Computed values

Calculations on Y3ScO (space group Pm-3m, cubic) with HSE12s yield a theoretical band gap of 0.00 eV.